- single Cu adatom on the Co(0001) surface whose outermost layer is one-quarter Mo: RPBE (remark: the added element's arrangement is assumed) distance to the nearest Co atom (at the easiest hop's saddle) 2.33 Å, height above the clean surface's outermost atom (at the easiest hop's saddle) 2.00 Å, Bader charge (at the easiest hop's saddle) 0.00 e, magnitude of its Hirshfeld spin moment (at the easiest hop's saddle) 0.01 μB